- Mo-doped SnO2 (P42/mnm, 6.25% of Sn sites substituted, 1.7×10²¹ cm⁻³), non-SOC calculation, ordered array of neutral impurities, host at its undoped r2SCAN lattice constants: LAK on r²SCAN geometries (remark: not checked against measurements) mean energy of the minority-spin Mo d level in the conduction band (above the valence band edge) 4.24 eV, bottom of the minority-spin Mo d level in the conduction band (above the valence band edge) 3.86 eV, top of the minority-spin Mo d level in the conduction band (above the valence band edge) 5.08 eV, occupancy of the minority-spin Mo d level in the conduction band 0.0 %, share on Mo of the minority-spin Mo d level in the conduction band 70 %